DFT results

Mo<sub>2</sub>Tc (No. 164) was studied in phonons alone in r²SCAN, at 300 K, where its electron MFP at 300 K from r²SCAN equals 2.2 nm.
Within r²SCAN+rVV10, Cs<sub>2</sub>InSb<sub>2</sub> (No. 63) (temperature: 300) is found to have a κ<sub>L</sub>,c(300 K) from DFT (r2SCAN) + phonon BTE of 0.27 W/m·K.
Within r2SCAN meta-GGA, Li<sub>2</sub>Cd<sub>3</sub>Cl<sub>8</sub> (No. 12) is found to have an E<sub>f</sub> of -1.58 eV/atom.
ordered Sr<sub>0.75</sub>Ca<sub>0.25</sub>CoN (No. 47) (temperature: 300) was studied in Boltzmann equation in r²SCAN (remark: without scattering by spins), where its average κ<sub>L</sub> at 300 K (BTE, r2SCAN) equals 27.19 W/m·K, its lowest directional κ<sub>L</sub> at 300 K (r2SCAN) equals 7.69 W/m·K and its r2SCAN anisotropy ratio (max/min) of the lattice thermal conductivity κ<sub>L</sub> at 300 K equals 8.5.
Within r2SCAN meta-GGA, Sc<sub>7</sub>B<sub>8</sub>O<sub>3</sub> (No. 164) (spin-orbit: if heavy) is found to have a r2SCAN electron-phonon resistivity at 300 K in the lowest-resistivity direction, including any SOC correction of 20.76 μΩ cm, a maximum-to-minimum directional resistivity ratio from r2SCAN with any spin-orbit coupling correction of 1.54, a Ziman resistivity ρ<sub>e</sub>-ph at T = 77 K (r²SCAN plus SOC correction, if any) of 0.65 μΩ cm, a temperature coefficient of the phonon-limited resistivity at 300 K of 0.518 % per K, a Drude relaxation time at 300 K (r2SCAN, with any spin-orbit correction) of 18.7 fs and a bare plasma frequency from the r2SCAN functional, after any correction for spin-orbit effects of 3.34 eV.
Within r2SCAN meta-GGA, Hf3SnO8 (P2) is found to have an E<sub>f</sub> of -3.29 eV/atom.
Hf<sub>2</sub>ZrInB<sub>4</sub> (0001) (No. 156) was studied in r2SCAN meta-GGA, where its surface energy σ equals 1.67 J m-2.
Within r2SCAN meta-GGA, TiZn<sub>2</sub>Al (No. 123) is found to have a compression modulus of 116 GPa.
Sc<sub>2</sub>TeSe<sub>2</sub> (No. 71) was studied in perturbation theory (r²SCAN), where its high-frequency dielectric constant ε<sub>∞</sub> used in the AMSET calculation equals 9.8.
Cs2RbHf3Ge3SbO16 (Cm) was studied in r²SCANh, where its total (electronic + ionic) dielectric constant equals 8.1.
ordered Mg<sub>0.25</sub>Cd<sub>0.25</sub>Zn<sub>0.5</sub>Se (No. 121) was studied in r²SCAN+rVV10, where its modulus of rigidity (G) equals 21 GPa and its Young's modulus E equals 56 GPa.
TiWO<sub>4</sub> (20-1) (No. 12) was studied in r²SCAN+rVV10, where its surface energy σ equals 1.42 J m-2.
Within r2SCAN meta-GGA, CuBeSi<sub>3</sub>As<sub>5</sub> (No. 1) is found to have a r2SCAN high-frequency relative permittivity of 12.60.
Within HSE06 with spin-orbit coupling, NaCuIn<sub>2</sub>Te<sub>4</sub> (No. 121) is found to have a bandgap calculated using HSE06 with SOC of 0.67 eV and an E<sub>inv</sub> (HSE06, negative for inverted bands) of 0.74 eV.
Within r2SCAN meta-GGA, LaMgZnNbN4 (I-4) is found to have a theoretical density of 5.71 g/cm³, a ΔE vs. competing phases of 29 meV per atom and a crystal binding energy relative to isolated atoms of 5.17 eV/atom.
Mg4HfN4 (Cmcm) was studied in r²SCAN, averaged at 300 K, over all directions, where its average hole effective mass equals 2.05 mₑ.
SrGeO<sub>3</sub> (No. 2) was studied in DD-RSH-CAM with spin-orbit coupling, where its theoretical DD-RSH-CAM minimum direct gap minus fundamental gap equals 0.00 eV.
The (001) surface of Hf3CN (Fddd) was studied in r2SCAN meta-GGA, where its surface energy σ equals 2.36 J m-2.
Within r²SCAN+U, CuBe<sub>3</sub>AlO<sub>5</sub> (No. 160) is found to have an E<sub>f</sub> of -2.78 eV/atom.
Within r²SCANh, LiAlTiO4 (Imma) (remark: without LO-TO splitting) is found to have an ω<sub>max</sub>(Γ) of 713 1/cm.
Within r2SCAN meta-GGA, RaNiO<sub>3</sub> (No. 194) (temperature: 300) is found to have a κ<sub>L</sub>,c(300 K) from DFT (r2SCAN) + phonon BTE of 58.79 W/m·K.
Pt<sub>4</sub>HfS<sub>6</sub> (001) (No. 12) was studied in r²SCAN+D4, where its surface energy σ equals 0.76 J m-2.
Within r2SCAN meta-GGA, Sc2GeSi (Amm2) (spin-orbit: if heavy) is found to have a r2SCAN resistivity of a square wire of width 8 nm at 300 K, including any spin-orbit correction of 14.6 μΩ cm.
Within r²SCAN+rVV10, CaHf<sub>3</sub>S<sub>6</sub> (131) (No. 12) is found to have a surface energy σ of 0.67 J m-2.
Within r2SCAN meta-GGA, Ta<sub>2</sub>NbB<sub>2</sub> (130) (No. 65) is found to have a surface energy σ of 3.52 J m-2.
Sr3In4Ga2As6 (P63mc) was studied in Meep, on r²SCAN with the gap of HSE06 (remark: a lower bound), where its extinction ratio of the wire-grid polariser at a wavelength of 365 nm equals 67.6 dB.
Within r2SCAN meta-GGA, Ba<sub>9</sub>Pb<sub>16</sub>Zr<sub>6</sub>Ti<sub>2</sub>O<sub>25</sub>Se<sub>2</sub>S<sub>14</sub> (No. 42) is found to have an atomic volume of 20.1 Å³/atom.
Within r²SCANh, Bi<sub>2</sub>Ti<sub>3</sub>O<sub>9</sub> (No. 158) is found to have an E<sub>f</sub> of -2.56 eV/atom.
Within r²SCANh, Li7AlGe2P6 (P1) is found to have a magnetic moment per atom of 0.00 μ_B/atom.
Within r²SCAN+rVV10, the (10-17) surface of Ag2Te3 (R-3m) (remark: perhaps lowered by a distortion) is found to have a surface energy σ of 0.47 J m-2.
Within an optimally tuned hybrid (PBE-based), RbLaIn<sub>4</sub>I<sub>8</sub> (No. 82) is found to have a tuned percentage of short-range HF exchange of 37.7 % and a spread of the Wannier function used for tuning of 5.63 Å².
BiTe (No. 225) was studied in r²SCAN+rVV10, where its ħω_p,a equals 10.37 eV, its plasma energy along the b direction equals 10.37 eV, its c-axis plasma frequency equals 10.37 eV and its maximum plasma frequency over all directions equals 10.37 eV.